Computed values

pyrite-type SnO2 [Pa-3], F on O's site; HSE06; ε(+/0) − Ev: 2.57 eV; Ec − ε(+/0): 0.00 eV
2H-MoSe2, Re_Mo center; r2SCAN+rVV10 with HSE06 band edges (remark: The perfect crystal gains by a distortion that a defect or a carrier set off in another calculation, so it is probably unstable at 0 K, and these numbers are for the undistorted form); ε(+/0) − Ev: 0.97 eV; Ec − ε(+/0): 0.51 eV; ε(0/−) − Ev: 1.38 eV; Ec − ε(0/−): 0.09 eV